Computed values

compound	symmetry	system	functional	remark	result
rhombohedral Sc4Co2Au	R-3m	-	WC	doubtful: it includes the strain energy of another functional's geometry	enthalpy of formation -0.4 eV/atom
cubic Ti6Ir7Al16	Fm-3m	Au substitutional on Ti, substituted fraction x = 1/6	MS-PBEl	doubtful: it includes the strain energy of another functional's geometry	substitutional energy -0.3 eV
monoclinic ScAg3As2O8	C2/m	-	HSE06 hybrid DFT	-	enthalpy of formation -1.4 eV/atom
orthorhombic ScCu2Ag3	Imm2	-	PET-MAD-S 1.6 (machine-learned potential)	-	mean atomic volume 16 Å³ per atom
hexagonal Ca3AsP2	P-62m	neutral N interstitial defect, 36-atom supercell	r²SCAN+rVV10	-	total spin moment per cell 0.989 Bohr magnetons; maximum atom-resolved spin moment 0.187 Bohr magnetons
monoclinic La4Ir8Si3Ge5	C2	-	PET-MAD-S 1.6 (machine-learned potential)	-	mean atomic volume 18 Å³ per atom
beta-Mn-type Mo3Al2C	-	Sn substitutional on Al, substituted fraction x = 1/16	r²SCAN+rVV10	-	substitutional energy 1.3 eV
rhombohedral BaIr	R-3m	-	PET-OMat-S (machine-learned potential)	-	mean atomic volume 37 Å³ per atom